Within r²SCAN+rVV10, a film of fcc platinum(100) on cubic indium arsenide (100) (remark: this method failed a lab check: work of separation) is found to have a W<sub>sep</sub> of 3.61 J/m^2.
tetragonal magnesium fluoride (110) contacted by cubic TiW(110) [bcc (110)] was studied in r²SCAN+rVV10 with HSE06 band edges (remark: this method failed a lab check: a barrier's change between two metals on one substrate), where its n-type SBH equals 2.50 eV and its p-type SBH equals 7.13 eV.
Pnnm NiSb2(010) on P-1 Nb2Se9(010) was studied in r²SCAN+rVV10 (remark: this method failed a lab check: work of separation), where its W<sub>sep</sub> equals 0.653 J/m^2.
a film of cubic zirconium nitride (100) on orthorhombic barium carbonate (001) was studied in r²SCAN+rVV10 (remark: this method failed a lab check: work of separation), where its W<sub>sep</sub> equals 0.626 J/m^2.
cubic magnesium sulfide (100) contacted by A15 Nb<sub>3</sub>Au(100), coincidence cell 2 was studied in r²SCAN+rVV10 with HSE06 band edges (remark: this method failed a lab check: a barrier's change between two metals on one substrate), where its n-type SBH equals 0.975 eV and its p-type SBH equals 2.86 eV.
a film of tetragonal Ga<sub>2</sub>AsP(100) [zincblende (110)] on orthorhombic BaPdS<sub>2</sub>(110) was studied in r²SCAN+rVV10, where its W<sub>sep</sub> equals 0.570 J/m^2, its shortest film–substrate distance equals 2.43 Å and its interfacial dipole energy equals 1.62 eV.
a film of fcc platinum(111) on cubic zirconium dodecaboride (111), coincidence cell 2 was studied in r²SCAN+rVV10, where its W<sub>sep</sub> equals 4.99 J/m^2, its shortest film–substrate distance equals 2.02 Å and its contact potential difference (CPD) equals 0.354 eV.
cubic germanium telluride (110) contacted by tetragonal Mo<sub>3</sub>B<sub>2</sub>(201) was studied in r²SCAN+rVV10 with HSE06 band edges (remark: this method failed a lab check: a barrier's change between two metals on one substrate), where its n-type SBH equals 0.491 eV and its p-type SBH equals -0.210 eV.
Within r²SCAN+rVV10 with HSE06 band edges, a cubic silicon(100)/cubic sodium chloride (100) junction is found to have a valence band step from NaCl to Si of 3.72 eV and a conduction band step from NaCl to Si of -1.85 eV.
I4/m Nb5Se4(100) on Fm-3m HgF2(111) was studied in r²SCAN+rVV10 (remark: this method failed a lab check: work of separation), where its W<sub>sep</sub> equals 1.70 J/m^2.
Within TASK, tetragonal BaO2 (I4/mmm) is found to have a computed min. direct gap minus E<sub>g</sub> (TASK mGGA) of 0.00 eV.
Within r2SCAN meta-GGA, a-Ba<sub>2</sub>Nb<sub>2</sub>O<sub>7</sub> deposited on 4H-SiC (remark: a learned potential made the glass) is found to have a mass density of the insulator of 4.59 g/cc and an ε<sub>∞</sub> of the gate dielectric of 3.34.
Within r²SCAN+rVV10, I4/mcm Mo5Si3(110) on P3121 GaAsO4(01-12) is found to have a shortest film–substrate distance of 1.87 Å.
Within HSE06+SOC, the indium phosphide/CdSSe (Se fraction 0.625) interface on InP(110) (remark: this method failed a lab check: barrier for electrons) is found to have a conduction band step from InP to CdS<sub>0.375</sub>Se<sub>0.625</sub> of -0.261 eV.
Within r²SCAN+rVV10, R-3m RbDyS2(10-14) on F-43m InAs(110) is found to have a W<sub>sep</sub> of 0.498 J/m^2, a shortest film–substrate distance of 2.63 Å and an interfacial dipole energy of -1.28 eV.
Within r²SCAN+rVV10, a film of perovskite Ti<sub>3</sub>AlC(100) on rhombohedral LaCuO<sub>2</sub>(01-12) (remark: this method failed a lab check: work of separation) is found to have a W<sub>sep</sub> of 2.04 J/m^2.
Within r²SCAN+rVV10, a film of orthorhombic Hf<sub>3</sub>AlN(010) on hexagonal BaAgSb(10-10) (remark: this method failed a lab check: work of separation) is found to have a W<sub>sep</sub> of 1.99 J/m^2.
P63/mmc InGaO3(0001) on P-3m1 ZrSe2(0001) was studied in r²SCAN+rVV10 with HSE06 band edges, where its valence band step from ZrSe<sub>2</sub> to InGaO<sub>3</sub> equals -2.01 eV and its conduction band step from ZrSe<sub>2</sub> to InGaO<sub>3</sub> equals 0.442 eV.
Within r²SCAN+rVV10, Fm-3m Ir(111) on P4/mmm MnIr(101) is found to have a W<sub>sep</sub> of 5.44 J/m^2, a shortest film–substrate distance of 2.68 Å and a contact potential difference (CPD) of 0.660 eV.
a rhombohedral Bi<sub>2</sub>GeTe<sub>4</sub>(0001)/cubic lead titanate (110) junction was studied in r²SCAN+rVV10 with HSE06 band edges, where its valence band step from PbTiO<sub>3</sub> to Bi<sub>2</sub>GeTe<sub>4</sub> equals 1.24 eV and its conduction band step from PbTiO<sub>3</sub> to Bi<sub>2</sub>GeTe<sub>4</sub> equals -1.12 eV.
Within r²SCAN+rVV10, a film of tetragonal zirconium trialuminide (001) on tetragonal BST50(110) [perovskite (100)] is found to have a shortest film–substrate distance of 1.90 Å and an interfacial dipole energy of 0.0550 eV.
Within HSE06 with r²SCAN's spin-orbit shift, MoSeS on HfSeS is found to have a computed energy gap of HfSeS of 1.41 eV and a computed energy gap of MoSeS of 1.94 eV.
Pm-3m TiRu(100) on I-4 Cu2ZnGeTe4(001) was studied in r²SCAN+rVV10, where its shortest film–substrate distance equals 2.50 Å and its interfacial dipole energy equals -0.781 eV.
amorphous Al2Ti2O7 on 4H-SiC was studied in r2SCAN meta-GGA (remark: a learned potential made the glass), where its mass density of the insulator equals 3.14 g/cc and its ε<sub>∞</sub> of the gate dielectric equals 3.65.
technetium deposited on a-HfO<sub>2</sub> was studied in r2SCAN meta-GGA (remark: a learned potential made the glass; this method failed a lab check: effective work function on HfO₂), where its effective metal work function equals 4.04 eV.
Within r²SCAN+rVV10 with HSE06 band edges, a tetragonal Ca<sub>4</sub>As<sub>2</sub>O(001)/titanium dioxide (100) (P4<sub>2</sub>/mnm) junction is found to have a valence band step from TiO<sub>2</sub> to Ca<sub>4</sub>As<sub>2</sub>O of 2.89 eV and a conduction band step from TiO<sub>2</sub> to Ca<sub>4</sub>As<sub>2</sub>O of 1.38 eV.
a film of emplectite BiCuS<sub>2</sub>(001) on rhombohedral copper aluminum oxide (01-12) was studied in r²SCAN+rVV10, where its W<sub>sep</sub> equals 0.752 J/m^2, its shortest film–substrate distance equals 2.19 Å and its interfacial dipole energy equals 0.373 eV.
a film of zinc-blende zinc telluride (110) on orthorhombic LiC(011) was studied in r²SCAN+rVV10, where its W<sub>sep</sub> equals 0.313 J/m^2, its shortest film–substrate distance equals 2.01 Å and its interfacial dipole energy equals 1.34 eV.
Within r²SCAN+rVV10 with HSE06 band edges, a cubic thallium bromide (110)/tetragonal copper gallium diselenide (101) junction, coincidence cell 2 is found to have a valence band step from CuGaSe<sub>2</sub> to TlBr of -0.898 eV and a conduction band step from CuGaSe<sub>2</sub> to TlBr of -0.411 eV.
a film of orthorhombic titanium monosilicide (110) on cubic barium oxide (100) was studied in r²SCAN+rVV10, where its shortest film–substrate distance equals 1.75 Å and its interfacial dipole energy equals 3.14 eV.
Fd-3m YRh2(110) on Ama2 Sr2GeSe4(100) was studied in r²SCAN+rVV10 (remark: this method failed a lab check: work of separation), where its W<sub>sep</sub> equals 2.02 J/m^2.
WSTe on Mo0.75W0.25Te2 was studied in HSE06 with r²SCAN's spin-orbit shift, where its computed energy gap of Mo<sub>0.75</sub>W<sub>0.25</sub>Te<sub>2</sub> equals 1.33 eV and its computed energy gap of WSTe equals 1.65 eV.